Simulation summary

HSE06 (partly with r²SCAN force constants) + T-matrix and Boltzmann transport predicts that Nb on Zn's site in ZnInGaO4 (R3m) (ordered model, charge +3, no free-carrier scattering, 1e20 defects/cm³) (remark: the same calculation in r2SCAN missed its lab check on dopants that give free carriers; the defect's scattering is probably a little low; the real, disordered material conducts heat much less well) has a mean phonon-defect scattering rate from the force-constant change alone (0.5 THz) of 0.11 ns⁻¹, a mean phonon-defect scattering rate from the force-constant change alone (1 THz) of 2.1 ns⁻¹, a mean phonon-defect scattering rate from the force-constant change alone (1.5 THz) of 19 ns⁻¹, a mean phonon-defect scattering rate from the force-constant change alone (2 THz) of 190 ns⁻¹, a mean phonon-defect scattering rate from the force-constant change alone (3 THz) of 80 ns⁻¹ and a mean phonon-defect scattering rate from the force-constant change alone (4 THz) of 86 ns⁻¹.